Compound & Space group & System & Method & ⟨dNN⟩ [Å] & Shortest bond length from Al to its first coordination sphere [Å] & Longest Al bond length in the first coordination shell [Å] \\
\hline
TaCoAl2 intermetallic & Fmmm, orthorhombic & +1.6% uniaxial strain along [010], other dimensions held & PBEsol & 2.672 & 2.672 & 2.766 \\